Simulation summary

Mg₂Cd₃Se₃Te₂ [#160] by PET-MAD-S 1.6+D3(BJ) (machine-learned potential) → lowest Γ-point phonon frequency excluding acoustic modes (imaginary reported as negative) 24.33 cm⁻¹
SrCu6F8 [R-3] by PET-MAD-S 1.6 (machine-learned potential) → lowest Γ-point phonon frequency excluding acoustic modes (imaginary reported as negative) 67.90 cm⁻¹
Gd2Sn2O7 [C2/m] by rigid-ion Morse (force field) → lowest Γ-point phonon frequency excluding acoustic modes (imaginary reported as negative) 69.73 cm⁻¹
Co₄PdRu₃ [#187] by MACE-MPA-0 (machine-learned potential) (remark: not the ground state) → lowest Γ-point phonon frequency excluding acoustic modes (imaginary reported as negative) 93.10 cm⁻¹
Co₄PdNi [#8] by EAM (force field) → lowest Γ-point phonon frequency excluding acoustic modes (imaginary reported as negative) 108.8 cm⁻¹
HfSc₂Zn₃ [#123] by PET-OMat-S (machine-learned potential) → lowest Γ-point phonon frequency excluding acoustic modes (imaginary reported as negative) 87.43 cm⁻¹
C₈H₆S₂ [#14] by r2SCAN+D3(BJ) → lowest Γ-point phonon frequency excluding acoustic modes (imaginary reported as negative) 35.62 cm⁻¹
C₂₁H₁₂OSe₂ [#13] by MACE-MPA-0+D3(BJ) (machine-learned potential) (remark: doubtful: it relaxed to a cell whose proportions differ from the given one's by over 8%) → lowest Γ-point phonon frequency excluding acoustic modes (imaginary reported as negative) 38.61 cm⁻¹